DFT results

r2SCAN gives a periodically ordered alloy containing 1 Ga_Ru per 16 Ru lattice sites in Ru (ruthenium metal) (space group P63/mmc) (cell formula Ru15Ga, SG P-6m2, charge 0, tensile axis [0001], other σij = 0) (remark: run without spin, though a magnetic state lies lower at the highest stress) a length of the most stretched Ru–Ru bond at 0% tensile strain of 2.636 Å, a length of the most stretched Ru–Ru bond at 1% tensile strain of 2.651 Å, a length of the most stretched Ru–Ru bond at 2.5% tensile strain of 2.676 Å, a length of the most stretched Ru–Ru bond at 5% tensile strain of 2.721 Å, a length of the most stretched Ru–Ru bond at 7.5% tensile strain of 2.784 Å and a length of the most stretched Ru–Ru bond at 10% tensile strain of 2.887 Å.